{"formula": "Ti4Si3Ge", "sg": "#10", "case": "+3% uniaxial strain along [100]", "xc": "LDA", "density of states N(E) averaged over approximately E_F ± 0.2 eV [states/eV per atom]": 0.589}